Simulation summary

r2SCAN+rVV10 predicts that HfO₂:Sr (Pca2₁, 3.12% cation-site substitution, 1.56% of O sites vacant for charge balance) (stress-free, one quasi-random Hf31SrO63 cell, uniform polarization reversal with the polar and spacer layers swapping roles) (remark: another path to the same state is lower) has a saddle-point volume per cation site of 35.43 Å^3 and a calculated E_gap (at the transition state) of 4.26 eV.
r²SCAN predicts that hexagonal SiC in P6₃mc, hexagonal (4H polytype, in compression along [2-1-10], other stresses relaxed) (remark: past the first instability in r2SCAN) has a min. phonon freq. (18% compressive strain, small-supercell q-points, excl. Γ acoustic modes, imaginary if < 0) of -2.56 THz and a min. phonon freq. (20% compressive strain, small-supercell q-points, excl. Γ acoustic modes, imaginary if < 0) of -6.61 THz.
rev-vdW-DF2//r2SCAN+rVV10 gives In(acac)3 adsorbed on amorphous InGaZnO4 with 6.9 OH per nm² (coverage 0.43 per nm², intact) (remark: not checked against measurements; partly dissociated, with a bond stretched by over 18%; one small patch, and a learned potential made the glass; the surface is metastable, as it has a lower form; a bond of the surface opens) an E_ads (negative for stable adsorption) of -1.68 eV.
r²SCAN predicts that an O atom (bonded to 2 In and 1 Zn; to 2 In and 1 Ga without the defect; 2.14 Å from the defect) at an O vacancy (charge +2; the missing O was bonded to 2 In and 2 Zn; nearest metals Zn at 1.8 Å, Zn at 2.1 Å, In at 2.3 Å, In at 2.7 Å and Ga at 3.3 Å) in a-In–Ga–Zn–O with cation ratio In:Ga:Zn = 2:1:1 (remark: such values missed their lab check; a learned potential made the glass; includes a lasting rearrangement of the glass) has a ¹⁷O NMR quadrupolar coupling parameter C_Q of 6.04 MHz and an asymmetry ηQ of the quadrupole coupling tensor of 0.50.
r2SCAN+rVV10 gives a surface O atom (bonded to 2 Hf, and to Hf of the adsorbate; level with the adsorbate-free surface's top heavy atom) beside the adsorbed product of the step HfCl4 → HfCl3* + Cl* on bare monoclinic-phase HfO₂ (1̄11) substrate (coverage 0.76 per nm²) (remark: the product may have lower forms) a shortest O-Hf bond distance of 2.09 Å, a longest O–Hf bond length of 2.24 Å and a r(O_surf–Hf_ads) of 1.95 Å.
HSE06 on r2SCAN geometries gives interstitial H (charge 0; as H on metal; nearest metals Zn at 1.7 Å, Zn at 1.8 Å, Zn at 3.0 Å, Zn at 3.2 Å and Zn at 3.3 Å) in amorphous ternary oxide containing gallium and zinc in a mole ratio of 1 to 5 (remark: not checked against measurements; a learned potential made the glass; this form is never the stable one in HSE06) an RMS field spread σB of the whole In, Ga and H EPR hyperfine pattern about its center of gravity of 13.2 mT, an rms width of the whole ESR spectrum from In, Ga and H hyperfine coupling with the dominant nucleus omitted of 0.3 mT and a fractional spin participation ratio in a supercell of approximately 150 atoms of 0.044.
HSE06 on r2SCAN+rVV10 geometries gives O-deficient monoclinic Hf₀.₂₅Zr₀.₇₅O₂ (P21/c) with 3.12% of O sites vacant and uncompensated (stress-free, one quasi-random Zr24Hf8O62 cell) (remark: not checked against measurements) a HOMO offset relative to the polar orthorhombic Pca2_1 phase, with levels aligned at the anions of 0.54 eV and a ΔE_CBM vs polar Pca21 phase (anion alignment) of -0.08 eV.
r2SCAN + Boltzmann transport with a constant mean free path predicts that orthorhombic Y₂CuGe₆ in Amm2, orthorhombic (r2SCAN structure, axes b < a < c) (remark: this method missed its lab check) has an ordinary RH (B ∥ a, B → 0, 295 K) of 4.87 ×10⁻¹⁰ m³/C, an ordinary RH at 295 K (H ∥ b, low-field limit, negative if electron-like) of 11.4 ×10⁻¹⁰ m³/C, a low-field ordinary Hall coefficient RH at 295 K for B ∥ c of 8.49 ×10⁻¹⁰ m³/C and an orientationally averaged weak-field ordinary Hall coefficient at 295 K of 8.26 ×10⁻¹⁰ m³/C.